DFT results

Calculations on one H2O molecule in Si40O40N18C10H14 model of amorphous SiOCN with 11 at.% hydrogen (at one cell's bottleneck, in a ring of 9 Si, 2 C, 2 N and 5 O atoms, centred 2.24 Å from the nearest atom of the undisturbed glass, closest contact O to H 2.26 Å, at the transition state) with r2SCAN+rVV10 (remark: the glass is a bond-switching model; for the intact gas, which may also react with the glass) yield an ω_harm of the guest (7th highest mode, fixed host) of 270 cm-1 and an ω_harm of the guest (8th highest mode, fixed host) of 140 cm-1.
With r2SCAN+rVV10, we obtain for one CH4 molecule in Si28B6P4O75 model of BPSG with three B and two P for every 14 Si (at one cell's bottleneck, in a ring of 5 Si, 2 B and 7 O atoms, centred 1.98 Å from the nearest atom of the undisturbed glass, closest contact H to O 2.03 Å, at the transition state) (remark: the glass is a bond-switching model; bonds of the glass change; counted from a lower form of the glass) an ω_harm of the guest (7th highest mode, fixed host) of 1370 cm-1, an ω_harm of the guest (8th highest mode, fixed host) of 1360 cm-1, an ω_harm of the guest (9th highest mode, fixed host) of 1320 cm-1, an ω_harm of the guest (10th highest mode, fixed host) of 530 cm-1, an ω_harm of the guest (11th highest mode, fixed host) of 450 cm-1 and an ω_harm of the guest (12th highest mode, fixed host) of 420 cm-1.
Calculations on one Kr atom in densified SiO2 glass (at one cell's lowest site, centred 2.42 Å from the nearest atom of the undisturbed glass, closest contact Kr to O 2.82 Å, at rest) with r2SCAN+rVV10 (remark: the glass is a bond-switching model) yield a highest harmonic vibrational wavenumber of the guest in the rigid glass of 150 cm-1, a 2nd highest harmonic frequency from the guest-only partial Hessian of 80 cm-1 and a 3rd highest harmonic vibrational wavenumber of the guest in the rigid glass of 70 cm-1.
With r2SCAN+rVV10, we obtain for one He atom in hydrogenated amorphous silicon carbonitride (SiCN:H) with 21% H (modelled as Si46N32C26H28) (at one cell's bottleneck, in a ring of 8 Si, 4 C and 4 N atoms, centred 1.65 Å from the nearest atom of the undisturbed glass, closest contact He to H 1.86 Å, at the transition state) (remark: the glass is a bond-switching model) a highest harmonic vibrational wavenumber of the guest in the rigid glass of 530 cm-1 and a 2nd highest harmonic frequency from the guest-only partial Hessian of 240 cm-1.
With r2SCAN+rVV10, we obtain for one N2 molecule in Si2N2O in non-crystalline form (at one cell's bottleneck, in a ring of 5 Si, 4 N and 1 O atoms, centred 1.87 Å from the nearest atom of the undisturbed glass, closest contact N to O 2.18 Å, at the transition state) (remark: a learned potential made the glass; for the intact gas, which may also react with the glass) a highest harmonic vibrational wavenumber of the guest in the rigid glass of 2300 cm-1, a 2nd highest harmonic frequency from the guest-only partial Hessian of 480 cm-1, a 3rd highest harmonic vibrational wavenumber of the guest in the rigid glass of 430 cm-1, an ω_harm of the guest (4th highest mode, fixed host) of 320 cm-1 and an ω_harm of the guest (5th highest mode, fixed host) of 260 cm-1.
Calculations on one Ar atom in organosilicate glass (SiCOH) with 25% of its bridges as Si-CH2-Si (Si32C16O48H32 model) (at one cell's bottleneck, in a ring of 10 Si, 3 C and 7 O atoms, centred 1.68 Å from the nearest atom of the undisturbed glass, closest contact Ar to H 2.31 Å, at the transition state) with r2SCAN+rVV10 (remark: the glass is a bond-switching model) yield a highest harmonic vibrational wavenumber of the guest in the rigid glass of 230 cm-1 and a 2nd highest harmonic frequency from the guest-only partial Hessian of 120 cm-1.
With r2SCAN+rVV10, we obtain for one NH3 molecule in Si36O75H6 model of amorphous SiO2 with a 1:6 OH-to-Si ratio (at one cell's bottleneck, in a ring of 9 Si and 9 O atoms, centred 1.73 Å from the nearest atom of the undisturbed glass, closest contact H to O 1.88 Å, at the transition state) (remark: the glass is a bond-switching model) an ω_harm of the guest (7th highest mode, fixed host) of 900 cm-1, an ω_harm of the guest (8th highest mode, fixed host) of 780 cm-1, an ω_harm of the guest (9th highest mode, fixed host) of 520 cm-1, an ω_harm of the guest (10th highest mode, fixed host) of 370 cm-1 and an ω_harm of the guest (11th highest mode, fixed host) of 220 cm-1.
With r2SCAN+rVV10, we obtain for one He atom in amorphous Si3N4 (at one cell's bottleneck, in a ring of 5 Si and 5 N atoms, centred 1.91 Å from the nearest atom of the undisturbed glass, closest contact He to N 2.10 Å, at the transition state) (remark: a learned potential made the glass) a highest harmonic vibrational wavenumber of the guest in the rigid glass of 840 cm-1 and a 2nd highest harmonic frequency from the guest-only partial Hessian of 520 cm-1.
Calculations on one Kr atom in porous organosilicate glass (SiCOH) with two methyl groups to three Si (modelled as Si27C18O45H54) (at one cell's lowest site, centred 3.13 Å from the nearest atom of the undisturbed glass, closest contact Kr to H 3.15 Å, at rest) with r2SCAN+rVV10 (remark: the glass is a bond-switching model) yield a highest harmonic vibrational wavenumber of the guest in the rigid glass of 30 cm-1, a 2nd highest harmonic frequency from the guest-only partial Hessian of 20 cm-1 and a 3rd highest harmonic vibrational wavenumber of the guest in the rigid glass of 20 cm-1.
With r2SCAN+rVV10, we obtain for one H2O molecule in H-free amorphous silicon oxycarbide with 9 at.% C (Si42C10O64 model) (at one cell's bottleneck, in a ring of 9 Si and 9 O atoms, centred 2.36 Å from the nearest atom of the undisturbed glass, closest contact H to O 1.71 Å, at the transition state) (remark: the glass is a bond-switching model; for the intact gas, which may also react with the glass) a highest harmonic vibrational wavenumber of the guest in the rigid glass of 3830 cm-1, a 2nd highest harmonic frequency from the guest-only partial Hessian of 3760 cm-1, a 3rd highest harmonic vibrational wavenumber of the guest in the rigid glass of 1610 cm-1, an ω_harm of the guest (4th highest mode, fixed host) of 470 cm-1, an ω_harm of the guest (5th highest mode, fixed host) of 400 cm-1 and an ω_harm of the guest (6th highest mode, fixed host) of 340 cm-1.
With r2SCAN+rVV10, we obtain for one Xe atom in a-SiC:H with 42 at.% H (modeled as Si40C44H60) (at one cell's bottleneck, in a ring of 14 Si and 11 C atoms, centred 1.14 Å from the nearest atom of the undisturbed glass, closest contact Xe to H 2.35 Å, at the transition state) (remark: the glass is a bond-switching model) a highest harmonic vibrational wavenumber of the guest in the rigid glass of 160 cm-1 and a 2nd highest harmonic frequency from the guest-only partial Hessian of 140 cm-1.
With r2SCAN+rVV10, we obtain for one HCl molecule in amorphous sp²-bonded BN (at one cell's lowest site, centred 3.25 Å from the nearest atom of the undisturbed glass, closest contact H to N 2.16 Å, at rest) (remark: the glass is a bond-switching model; for the intact gas, which may also react with the glass) a highest harmonic vibrational wavenumber of the guest in the rigid glass of 2550 cm-1, a 2nd highest harmonic frequency from the guest-only partial Hessian of 510 cm-1, a 3rd highest harmonic vibrational wavenumber of the guest in the rigid glass of 430 cm-1, an ω_harm of the guest (4th highest mode, fixed host) of 100 cm-1, an ω_harm of the guest (5th highest mode, fixed host) of 60 cm-1 and an ω_harm of the guest (6th highest mode, fixed host) of 60 cm-1.
With r2SCAN+rVV10, we obtain for one CH4 molecule in methyl-terminated OSG (SiCOH) with Me/Si ≈ 0.33 (Si30C10O55H30 cell) (at one cell's lowest site, centred 2.38 Å from the nearest atom of the undisturbed glass, closest contact H to H 2.27 Å, at rest) (remark: the glass is a bond-switching model) an ω_harm of the guest (13th highest mode, fixed host) of 100 cm-1.
With r2SCAN+rVV10, we obtain for one Ar atom in Ta2O5 in non-crystalline form (at one cell's lowest site, centred 2.35 Å from the nearest atom of the undisturbed glass, closest contact Ar to O 2.63 Å, at rest) (remark: a learned potential made the glass) a highest harmonic vibrational wavenumber of the guest in the rigid glass of 210 cm-1, a 2nd highest harmonic frequency from the guest-only partial Hessian of 170 cm-1 and a 3rd highest harmonic vibrational wavenumber of the guest in the rigid glass of 120 cm-1.
Calculations on one HF molecule in amorphous Si36N22C28H54 (SiCN:H, [H] = 39 at.%) (at one cell's bottleneck, centred 2.02 Å from the nearest atom of the undisturbed glass, closest contact H to H 1.86 Å, at the transition state) with r2SCAN+rVV10 (remark: the glass is a bond-switching model; for the intact gas, which may also react with the glass; a lower path may be missing) yield a highest harmonic vibrational wavenumber of the guest in the rigid glass of 3810 cm-1, a 2nd highest harmonic frequency from the guest-only partial Hessian of 490 cm-1, a 3rd highest harmonic vibrational wavenumber of the guest in the rigid glass of 220 cm-1, an ω_harm of the guest (4th highest mode, fixed host) of 160 cm-1 and an ω_harm of the guest (5th highest mode, fixed host) of 80 cm-1.
With r2SCAN+rVV10, we obtain for one H2O molecule in amorphous Ga2O3 (at one cell's lowest site, centred 2.59 Å from the nearest atom of the undisturbed glass, closest contact H to O 1.43 Å, at rest) (remark: a learned potential made the glass; bonds of the glass change; for the intact gas, which may also react with the glass) a highest harmonic vibrational wavenumber of the guest in the rigid glass of 3220 cm-1, a 2nd highest harmonic frequency from the guest-only partial Hessian of 1840 cm-1, a 3rd highest harmonic vibrational wavenumber of the guest in the rigid glass of 1570 cm-1, an ω_harm of the guest (4th highest mode, fixed host) of 1250 cm-1, an ω_harm of the guest (5th highest mode, fixed host) of 1000 cm-1 and an ω_harm of the guest (6th highest mode, fixed host) of 820 cm-1.
With r2SCAN+rVV10, we obtain for one CO2 molecule in amorphous Si4O5N2 (at one cell's bottleneck, in a ring of 7 Si, 3 N and 4 O atoms, centred 2.2 Å from the nearest atom of the undisturbed glass, closest contact O to O 2.42 Å, at the transition state) (remark: a learned potential made the glass; for the intact gas, which may also react with the glass) an ω_harm of the guest (7th highest mode, fixed host) of 250 cm-1 and an ω_harm of the guest (8th highest mode, fixed host) of 160 cm-1.
With r2SCAN+rVV10, we obtain for one H2O molecule in HfO2 in non-crystalline form (at one cell's lowest site, centred 0.93 Å from the nearest atom of the undisturbed glass, closest contact H to O 1.51 Å, at rest) (remark: a learned potential made the glass; bonds of the glass change; for the intact gas, which may also react with the glass) a highest harmonic vibrational wavenumber of the guest in the rigid glass of 3490 cm-1, a 2nd highest harmonic frequency from the guest-only partial Hessian of 2680 cm-1, a 3rd highest harmonic vibrational wavenumber of the guest in the rigid glass of 1570 cm-1, an ω_harm of the guest (4th highest mode, fixed host) of 990 cm-1, an ω_harm of the guest (5th highest mode, fixed host) of 800 cm-1 and an ω_harm of the guest (6th highest mode, fixed host) of 770 cm-1.
Calculations on one H2O molecule in amorphous SiOₓ with x = 1.75 (modelled as Si40O70) (at one cell's bottleneck, in a ring of 7 Si and 5 O atoms, centred 1.97 Å from the nearest atom of the undisturbed glass, closest contact H to O 2.16 Å, at the transition state) with r2SCAN+rVV10 (remark: the glass is a bond-switching model) yield an ω_harm of the guest (7th highest mode, fixed host) of 340 cm-1 and an ω_harm of the guest (8th highest mode, fixed host) of 280 cm-1.
With r2SCAN+rVV10, we obtain for one NO molecule in fluorosilicate glass (SiOF) with 7% F (modelled as Si36F8O68) (at one cell's bottleneck, in a ring of 8 Si and 8 O atoms, centred 2.41 Å from the nearest atom of the undisturbed glass, closest contact N to O 2.66 Å, at the transition state) (remark: the glass is a bond-switching model; the search can miss sites where the gas takes an electron or reacts) a highest harmonic vibrational wavenumber of the guest in the rigid glass of 1950 cm-1, a 2nd highest harmonic frequency from the guest-only partial Hessian of 220 cm-1, a 3rd highest harmonic vibrational wavenumber of the guest in the rigid glass of 210 cm-1, an ω_harm of the guest (4th highest mode, fixed host) of 130 cm-1 and an ω_harm of the guest (5th highest mode, fixed host) of 100 cm-1.
With r2SCAN+rVV10, we obtain for one He atom in Al2O3 in non-crystalline form (at one cell's lowest site, centred 2.54 Å from the nearest atom of the undisturbed glass, closest contact He to O 2.58 Å, at rest) (remark: a learned potential made the glass) a highest harmonic vibrational wavenumber of the guest in the rigid glass of 320 cm-1, a 2nd highest harmonic frequency from the guest-only partial Hessian of 250 cm-1 and a 3rd highest harmonic vibrational wavenumber of the guest in the rigid glass of 200 cm-1.
Calculations on one H2O molecule in amorphous SiBCN with 8% H (modelled as Si28B24N54C8H10) (at one cell's lowest site, centred 1.93 Å from the nearest atom of the undisturbed glass, closest contact H to N 1.58 Å, at rest) with r2SCAN+rVV10 (remark: the glass is a bond-switching model; for the intact gas, which may also react with the glass) yield an ω_harm of the guest (7th highest mode, fixed host) of 510 cm-1, an ω_harm of the guest (8th highest mode, fixed host) of 350 cm-1 and an ω_harm of the guest (9th highest mode, fixed host) of 210 cm-1.
With r2SCAN+rVV10, we obtain for one triplet O2 molecule in amorphous SiN:H containing 20 at.% hydrogen (modeled as Si44N62H26) (at one cell's lowest site, centred 2.13 Å from the nearest atom of the undisturbed glass, closest contact O to H 2.15 Å, at rest) (remark: the glass is a bond-switching model; the search can miss sites where the gas takes an electron or reacts) a highest harmonic vibrational wavenumber of the guest in the rigid glass of 1570 cm-1, a 2nd highest harmonic frequency from the guest-only partial Hessian of 170 cm-1, a 3rd highest harmonic vibrational wavenumber of the guest in the rigid glass of 160 cm-1, an ω_harm of the guest (4th highest mode, fixed host) of 140 cm-1, an ω_harm of the guest (5th highest mode, fixed host) of 110 cm-1 and an ω_harm of the guest (6th highest mode, fixed host) of 90 cm-1.
With r2SCAN+rVV10, we obtain for one Ne atom in AlN in non-crystalline form (at one cell's lowest site, centred 2.47 Å from the nearest atom of the undisturbed glass, closest contact Ne to Al 2.52 Å, at rest) (remark: a learned potential made the glass) a highest harmonic vibrational wavenumber of the guest in the rigid glass of 220 cm-1, a 2nd highest harmonic frequency from the guest-only partial Hessian of 190 cm-1 and a 3rd highest harmonic vibrational wavenumber of the guest in the rigid glass of 140 cm-1.
Calculations on one Ar atom in GeS2 in non-crystalline form (at one cell's bottleneck, centred 2.17 Å from the nearest atom of the undisturbed glass, closest contact Ar to S 3.23 Å, at the transition state) with r2SCAN+rVV10 (remark: a learned potential made the glass; the top is approximate, as no saddle converged) yield a highest harmonic vibrational wavenumber of the guest in the rigid glass of 150 cm-1 and a 2nd highest harmonic frequency from the guest-only partial Hessian of 80 cm-1.
Calculations on one He atom in Al3O3N in non-crystalline form (at one cell's lowest site, centred 2.54 Å from the nearest atom of the undisturbed glass, closest contact He to O 2.57 Å, at rest) with r2SCAN+rVV10 (remark: a learned potential made the glass) yield a highest harmonic vibrational wavenumber of the guest in the rigid glass of 340 cm-1, a 2nd highest harmonic frequency from the guest-only partial Hessian of 220 cm-1 and a 3rd highest harmonic vibrational wavenumber of the guest in the rigid glass of 160 cm-1.
With r2SCAN+rVV10, we obtain for one H2 molecule in InGaZnO4 in non-crystalline form (at one cell's lowest site, centred 2.04 Å from the nearest atom of the undisturbed glass, closest contact H to O 1.99 Å, at rest) (remark: a learned potential made the glass; bonds of the glass change; for the intact gas, which may also react with the glass) a highest harmonic vibrational wavenumber of the guest in the rigid glass of 3980 cm-1, a 2nd highest harmonic frequency from the guest-only partial Hessian of 910 cm-1, a 3rd highest harmonic vibrational wavenumber of the guest in the rigid glass of 730 cm-1, an ω_harm of the guest (4th highest mode, fixed host) of 680 cm-1, an ω_harm of the guest (5th highest mode, fixed host) of 540 cm-1 and an ω_harm of the guest (6th highest mode, fixed host) of 330 cm-1.
With r2SCAN+rVV10, we obtain for one Ar atom in borosilicate glass (Si30B8O72 model, Si:B = 15:4) (at one cell's lowest site, centred 3.22 Å from the nearest atom of the undisturbed glass, closest contact Ar to O 3.27 Å, at rest) (remark: the glass is a bond-switching model) a highest harmonic vibrational wavenumber of the guest in the rigid glass of 80 cm-1, a 2nd highest harmonic frequency from the guest-only partial Hessian of 70 cm-1 and a 3rd highest harmonic vibrational wavenumber of the guest in the rigid glass of 40 cm-1.